Simulation summary

With r²SCAN+rVV10, we obtain for the etch step (*O)Si(OH)3 + H2O(g) → *OH + Si(OH)4(g) (H2O breaking the last Si-O back bond; once the site has reacted with 1 H2O) on α-quartz SiO2(0001) with a silanol number of 9.7 OH/nm² (all geminal) (lateral cell size: 1.44 nm²) (remark: not checked against measurements; a better way to the gas may need less) a desorption energy of the gaseous product of 1.51 eV.